Calculated properties

Q: What does r2SCAN give for an O atom (bonded to 1 In, 2 Ga and 1 Zn; 2.91 Å from the defect) at an O vacancy (charge 0; the missing O was bonded to 2 In, 1 Ga and 1 Zn; nearest metals Ga at 1.5 Å, Zn at 1.8 Å, In at 2.0 Å, In at 2.5 Å and Zn at 3.3 Å) in amorphous InGaZnO4 (cooled at 3 K/ps) (remark: such values missed their lab check; a learned potential made the glass)?
A: The quadrupole coupling C_Q of ¹⁷O is 3.09 MHz and the field-gradient asymmetry η is 0.30.

Task: estimate the LAK on r2SCAN geometries result for an O atom (bonded to 2 Ga and 1 Zn; 3.90 Å from the defect) at interstitial H (charge +1; as a hydroxyl; nearest metals Ga at 2.3 Å, Zn at 2.4 Å, Ga at 3.3 Å, Zn at 3.3 Å and Zn at 3.4 Å) in amorphous In-Ga-Zn oxide (In:Ga:Zn = 1:3:2) (remark: such values missed their lab check; a learned potential made the glass).
Answer: quadrupole coupling C_Q of ¹⁷O 3.64 MHz

Q: What does HSE06 on r2SCAN geometries give for an O atom (bonded to 3 In and 1 Zn; 2.59 Å from the defect) at interstitial H (charge -1; as H on metal; nearest metals Zn at 1.7 Å, Zn at 1.9 Å, In at 2.2 Å, Zn at 2.7 Å and Ga at 3.5 Å) in In-Ga-Zn oxide (amorphous, 1:1:2 metal atomic ratio) (remark: such values missed their lab check; a learned potential made the glass; usually not the lowest form at this charge)?
A: The quadrupole coupling C_Q of ¹⁷O is -2.72 MHz.

Q: What does LAK on r2SCAN geometries give for an O atom (bonded to 2 Ga and 2 Zn; to 1 Ga and 2 Zn without the defect; 3.59 Å from the defect) at an O vacancy (charge +2; the missing O was bonded to 4 Zn; nearest metals Zn at 2.1 Å, Zn at 2.4 Å, Zn at 2.5 Å, Zn at 2.9 Å and Ga at 3.0 Å) in amorphous Ga-Zn-O with Ga:Zn = 1:2 (remark: such values missed their lab check; a learned potential made the glass; includes a lasting rearrangement of the glass)?
A: The quadrupole coupling C_Q of ¹⁷O is 2.69 MHz.

Q: What does LAK on r2SCAN geometries give for an O atom (bonded to 1 In and 3 Zn at 1.96 to 2.20 Å) in amorphous In-Ga-Zn oxide (In:Ga:Zn = 4:2:3) (defect-free, quenched sample 5) (remark: such values missed their lab check; a learned potential made the glass)?
A: The quadrupole coupling C_Q of ¹⁷O is 1.43 MHz.

Task: estimate the LAK on r2SCAN geometries result for an O atom (bonded to 2 Ga and 2 Zn; 2.64 Å from the defect) at an O vacancy (charge +2; the missing O was bonded to 1 Ga and 3 Zn; nearest metals Ga at 2.5 Å, Zn at 2.6 Å, Zn at 2.7 Å, Zn at 2.8 Å and Ga at 3.6 Å) in amorphous Ga-Zn-O with Ga:Zn = 1:1 (remark: such values missed their lab check; a learned potential made the glass; includes a lasting rearrangement of the glass).
Answer: quadrupole coupling C_Q of ¹⁷O -4.39 MHz

Task: estimate the HSE06 on r2SCAN geometries result for an O atom (bonded to 2 In and 1 Ga at 1.87 to 2.21 Å) in amorphous In-Ga-Zn oxide (In:Ga:Zn = 2:1:1) (defect-free, quenched sample 7) (remark: such values missed their lab check; a learned potential made the glass).
Answer: quadrupole coupling C_Q of ¹⁷O 6.27 MHz

Q: What does r2SCAN give for an O atom (neighbours Zn at 1.93 Å (which has 4 O), Zn at 1.96 Å (2 O), Zn at 1.97 Å (5 O), In at 2.12 Å (5 O); 3.06 Å from the defect) at an O vacancy (charge 0; the missing O was bonded to 1 In and 3 Zn; nearest metals Zn at 1.4 Å, Zn at 1.8 Å, Zn at 1.9 Å, In at 2.3 Å and Zn at 3.0 Å) in amorphous In-Zn-O with In:Zn = 1:1 (remark: such values missed their lab check; a learned potential made the glass; the sign means little, as η is near 1)?
A: The quadrupole coupling C_Q of ¹⁷O is 1.22 MHz and the field-gradient asymmetry η is 0.89.

Q: What does LAK on r2SCAN geometries give for an O atom (bonded to 3 In; 3.70 Å from the defect) at interstitial H (charge -1; as H on metal; nearest metals In at 1.8 Å, In at 2.0 Å, In at 3.1 Å, In at 3.4 Å and In at 3.4 Å) in amorphous In₂O₃ (a-In₂O₃) (remark: such values missed their lab check; a learned potential made the glass; usually not the lowest form at this charge; includes a lasting rearrangement of the glass)?
A: The quadrupole coupling C_Q of ¹⁷O is 3.43 MHz.

Task: estimate the HSE06 on r2SCAN geometries result for an O atom (bonded to 3 Ga; 3.36 Å from the defect) at an O vacancy holding one H (charge +1; as H on metal; the missing O was bonded to 3 Ga; nearest metals Ga at 1.7 Å, Ga at 2.0 Å, Ga at 2.0 Å, Ga at 2.9 Å and Ga at 3.1 Å) in amorphous Ga₂O₃ (a-Ga₂O₃) (remark: such values missed their lab check; a learned potential made the glass).
Answer: quadrupole coupling C_Q of ¹⁷O 5.87 MHz

Q: What does HSE06 on r2SCAN geometries give for an O atom (bonded to 4 Zn; 3.57 Å from the defect) (the higher in coupling of 2 such) at an O vacancy (charge 0; the missing O was bonded to 4 Zn; nearest metals Zn at 1.5 Å, Zn at 1.7 Å, Zn at 2.0 Å, Zn at 2.1 Å and Zn at 2.8 Å) in amorphous Ga-Zn-O with Ga:Zn = 1:5 (remark: such values missed their lab check; a learned potential made the glass)?
A: The quadrupole coupling C_Q of ¹⁷O is 0.91 MHz.

Task: estimate the LAK on r2SCAN geometries result for an O atom (bonded to 1 In and 3 Zn at 2.01 to 2.18 Å) in amorphous In-Zn-O with In:Zn = 1:3 (pristine, quenched model 4) (remark: such values missed their lab check; a learned potential made the glass).
Answer: quadrupole coupling C_Q of ¹⁷O -1.65 MHz